Calculated properties

Calculations on an O atom (bonded to 1 In and 3 Zn at 1.98 to 2.21 Å) in non-crystalline InGaZnO₄ (pristine, quenched model 5) with LAK on r²SCAN geometries (remark: such values missed their lab check; a learned potential made the glass) yield a ¹⁷O quadrupole coupling constant (C_Q) of 3.80 MHz.